Task: estimate the transition-state theory on optB88-vdW//r²SCAN+rVV10 result for the reaction O-H* + Ru(EtCp)2 → O-Ru(EtCp)* + EtCpH (Ru(EtCp)2 = bis(ethylcyclopentadienyl)ruthenium) at a full inhibitor layer of butanethiol (bound by BuSH + OH* → C4H9S* + H2O; 5.2 per nm²), less one molecule per cell, on amorphous InGaZnO4 film surface with an areal OH density of 6.9/nm² (1.16 nm² surface unit cell, gas-phase pressure of 10 Pa) (remark: not checked against measurements; a higher saddle may lie on the way; a lower path may exist; a spectator ligand has slipped on or left its metal; one patch of a glass that a learned potential made; the reference layer relaxed to a lower form; the slab has a lower form; with estimated vibrations).
Answer: activation energy of the reaction from the adsorbed state, from the local Arrhenius slope at 250 °C 3.95 eV, lg(k/s⁻¹) for the reaction starting from the adsorbed state, 250 °C -25.3, log10 of the rate constant of the reverse reaction in s⁻¹ at 250 °C 11.3 and log10 of the probability of reaction per gas-surface collision at 250 °C -35.2